Simulation summary

Compound  Space group  Theory  Result
LiVMoO6  P2/m  DFT-r2SCAN  ΔHf -2.32 eV per atom
Pt3AuSi(112)  P4/nmm  DFT-r2SCAN  specific surface energy 1.55 J m⁻²
RaSnAs2(110)  I4/mcm  r2SCAN+rVV10  specific surface energy 0.58 J m⁻²
KSc3O5(013)  Pnma  DFT-r2SCAN  specific surface energy 0.84 J m⁻²
Zn20BeS20  P1  DFT-r2SCAN  ΔHf -0.92 eV per atom
MgScInS4  P2/c  DFT-HSE06  calculated direct band gap 2.61 eV; calculated band gap in the presence of spin-orbit coupling 2.60 eV
Na3Ca2Th3F18  I-43m  r2SCAN+rVV10  volume 13.8 Å³/atom
Hf2In  P6_3/mmc  DFT-r2SCAN  bulk modulus K 103 GPa
CuGaW2O8  P2/c  DFT-HSE06  magnetization M 0.00 μB/atom
Sr7Ag7CuHg(AsO4)8  P1  r2SCANh  calculated band gap 1.43 eV
SnTa4O11(10-10)  P6_322  DFT-r2SCAN  specific surface energy 1.18 J m⁻²
SnO(SO4)  Pnma  DFT-HSE06  calculated direct band gap 4.44 eV; calculated band gap in the presence of spin-orbit coupling 4.44 eV; crystallographic density Dx 4.16 g/cc; formation energy ΔEcp relative to the most competing phases 25 meV per atom